Calculated properties

r2SCAN predicts that a neutral O interstitial in Hf2Nb2WC5 (R3m) (40-atom cell) has a density of states within about 0.4 eV of the Fermi level of 0.266 states/eV per atom.
r²SCAN+SOC predicts that a neutral In vacancy (site 2 of 2) in CaIn6Ga (P4/mmm) (32-atom cell) has a density of states within about 0.4 eV of the Fermi level of 0.448 states/eV per atom.
HSE06 predicts that a neutral Nb_Zn center in ZnNb4C2P (P-6m2, hexagonal) (supercell size: 32 atoms) has a density of states within about 0.4 eV of the Fermi level of 0.293 states/eV per atom.
HSE06 predicts that La4Te2SeS (P2/m, monoclinic) has a density of states within about 0.4 eV of the Fermi level of 0.366 states/eV per atom, a shear modulus (Hill average) of 33.18 GPa, a Young's modulus (Hill average) of 85.40 GPa, a Poisson's ratio (Hill average) of 0.287, a longitudinal speed of sound in a polycrystal of 4.179 km/s and a transverse speed of sound in a polycrystal of 2.284 km/s.
r²SCAN+D3(BJ)+SOC gives a neutral Rh_Cu center (4-fold site) in Cu3Rh3S8 (R-3m, rhombohedral) (supercell size: 28 atoms) a density of states within about 0.4 eV of the Fermi level of 0.555 states/eV per atom.
LDA gives GaTi2C (R-3m, rhombohedral) a density of states within about 0.4 eV of the Fermi level of 0.417 states/eV per atom.
HSEsol gives IrRu7Si8 (Fmmm, orthorhombic) (remark: doubtful) a density of states within about 0.4 eV of the Fermi level of 0.155 states/eV per atom.
PBEsol predicts that Pd3ZnPu2 (R-3m, rhombohedral) has a density of states within about 0.4 eV of the Fermi level of 1.971 states/eV per atom, a spin polarisation near the Fermi level of 80.45 %, a largest spin moment on one atom of 5.071 μB and an energy of mixing from PuZn2 and PuPd2 in the Fd-3m structure of -98.52 meV/atom.